When a single Cu adatom on W(110) with Ti in a quarter of its top layer is calculated with r2SCAN+rVV10 (remark: the added element's arrangement is assumed), the closest W separation at the energetically most favourable adsorption site is 2.54 Å, the adatom z coordinate at its ground-state site, with the clean surface's topmost atom at z = 0 is 1.79 Å, the Bader charge at the lowest-energy site is -0.31 e and the unsigned Hirshfeld spin moment of the adatom in its ground-state adsorption site is 0.00 Bohr magnetons.